Calculated properties

Formula	Symmetry	System	Functional	Remark	Result
hexagonal CHfSZr	P6_3mc, no. 186	neutral Zr_i, 32-atom simulation cell	LDA	-	average DOS within approximately ±0.4 eV of the Fermi level 0.328 states/eV per atom
(100)-oriented tetragonal CuGa3Ir4 surface	I4/mmm, no. 139	4.2 Å thick film	HISS	-	work function 5.02 eV
tetragonal Fe9NiPt2	P4/mmm, no. 123	neutral V_Ni, 48-atom simulation cell	PBEsol	-	average outward displacement of the defect's nearest neighbors -0.046 Å; maximum atomic displacement in the host lattice 0.089 Å
rhombohedral C3Nb2VW	R3m, no. 160	neutral Nb_i, 28-atom simulation cell	HSEsol	doubtful: a label or description may not fit the structure that was computed	average DOS within approximately ±0.4 eV of the Fermi level 0.336 states/eV per atom
Hf2Ta3	-	(001) film, about 9 Å thick ({433} on the underlying cubic axes)	r2SCAN	-	work function 3.41 eV
MoO3-II	P21/m	P substituting for Mo, 1 in 8	r2SCAN+rVV10	-	unit-cell parameter a 3.882 Å; lattice constant b 3.613 Å; cell parameter along the c axis 7.517 Å; average nearest-neighbor distance at the 4-coordinate dopant site 1.551 Å; lattice volume change on a per-atom basis 3.799 %
beta-O2Pb	P4_2/mnm, no. 136	C_O, C doping level: 12.5%	HSE06	-	theoretical gap between the highest occupied and lowest unoccupied levels 0.000 eV
UMoC2	Pnma	(001) surface, 16.5 Å film	PBEsol	-	average DOS within approximately ±0.2 eV of the Fermi level 0.991 states/eV per atom
(001)-oriented tetragonal ordered Ta0.8Nb0.2 surface	I4/m, no. 87	9.8 Å thick film	r2SCAN	-	work function 3.68 eV
monoclinic Al3GaIn2SeTe5	Cm, no. 8	-	r2SCAN+D3(BJ)	-	V/N 31.8 A^3/atom
AgIn5	Cmmm	(010) surface, 6.5 Å film	HSE06	doubtful	work function 4.23 eV
Na2LiTlCl6	R3	neutral Tl vacancy, 40-atom cell	r2SCAN	-	average outward displacement of the defect's nearest neighbors -0.192 Å; maximum atomic displacement in the host lattice 0.618 Å
(110)-oriented orthorhombic OSr2Te surface	Cmcm, no. 63	12.2 Å thick film	LDA	-	theoretical direct band gap 1.577 eV
rhombohedral Cl2FrI	R-3m, no. 166	-	PET-MAD-S 1.6+D3(BJ) (machine-learned potential)	without LO-TO splitting	top zone-centre optical mode 256 cm^-1
tetragonal Co2Ga3Ni	P4/mmm, no. 123	Ir_Co, sublattice concentration 1/8	PET-OMat-S (machine-learned potential)	-	substitutional energy -0.11 eV
tetragonal In5S8	I-4m2, no. 119	Cd_In (4-fold site), sublattice concentration 1/10	HSE06	-	substitutional energy 1.45 eV
monoclinic NbS7SeW3	Cm, no. 8	neutral V_S (site 6 of 7), relative to the pure elements, supercell of 24 atoms	LDA	doubtful: it includes the strain energy of another functional's geometry	formation energy 3.56 eV
orthorhombic FH3N4Zn8	C222, no. 21	-	r2SCAN	-	m_e* 0.28 m0
orthorhombic Pd2Pt6W	Immm, no. 71	-	PET-OMAD-S (machine-learned potential)	-	polycrystalline shear wave velocity 2.088 km/s; Debye temperature (elastic) 284.1 K
monoclinic In3N2P	Cc, no. 9	neutral O_i, relative to the pure elements, supercell of 36 atoms	rMS-RPBEl	doubtful: it includes the strain energy of another functional's geometry	formation energy -0.67 eV
rhombohedral HfTe2	R-3m, no. 166	-	rev-vdW-DF2	-	average DOS within approximately ±0.2 eV of the Fermi level 0.279 states/eV per atom; mean Fermi velocity ⟨v_F⟩ 4.924 10⁵ m/s
thortveitite-type O7Sc2Si2	-	C_Si, sublattice concentration 1/6	r2SCAN+rVV10	-	substitutional energy 6.60 eV
CuAl2-type FeGe2	-	Ru_Fe, sublattice concentration 1/8	r2SCAN	-	average DOS within approximately ±0.4 eV of the Fermi level 0.412 states/eV per atom; spin polarization around the Fermi energy -9.42 %; total magnetization of the cell 12.46 Bohr magnetons; largest local magnetic moment (spin contribution) 2.153 Bohr magnetons
(100)-oriented monoclinic CoCu5Ni4 surface	C2/m, no. 12	12.4 Å thick film	PBEsol	-	average DOS within approximately ±0.2 eV of the Fermi level 1.041 states/eV per atom; spin polarization around the Fermi energy -62.57 %; largest local magnetic moment (spin contribution) 1.723 Bohr magnetons